formula; system; theory; remark; result
bare (110) surface of RuAl; ordered monolayer of the sulfonic acid C4H10O3S (R-SO3H → RSO3* + ½ H2, R = butyl), molecules packed at 3.19 per nm², 2 to a cell; optB88-vdW on rev-vdW-DF2 geometries; "this kind of calculation missed its lab check; r2SCAN+rVV10's magnetism here may be an artefact; such changes were mostly too negative; noisy by about 0.05 eV"; change in work function on coating -2.01 eV
a-In–Ga–Zn–O with cation ratio In:Ga:Zn = 2:3:1; "Ga atom (bonded to 4 O; 3.59 Å from the defect) at an O vacancy with one H 2.9 Å away (charge -1; as H on metal; the missing O was bonded to 1 In and 2 Ga; the metals nearest to the vacant site are Ga at 1.4 Å, Ga at 1.6 Å, In at 2.2 Å, Ga at 2.8 Å and Ga at 3.5 Å)"; LAK on r2SCAN geometries; "such values missed their lab check; a learned potential made the glass; metals trap two of the electrons, and in HSE06 such forms are almost never as stable as charge +1"; quadrupole coupling C_Q of ⁷¹Ga 20.3 MHz